Computed values

- Ba2Bi2Zn [Ibam], electron carriers: HSE06 + spin-orbit coupling Seebeck coefficient at 900 K and a carrier concentration of 1e+18 cm⁻³ 26 μV K⁻¹, Seebeck coefficient at 900 K and a carrier concentration of 1e+19 cm⁻³ 20 μV K⁻¹, Seebeck coefficient at 900 K and a carrier concentration of 1e+20 cm⁻³ -34 μV K⁻¹, Seebeck coefficient at 900 K and a carrier concentration of 1e+21 cm⁻³ -92 μV K⁻¹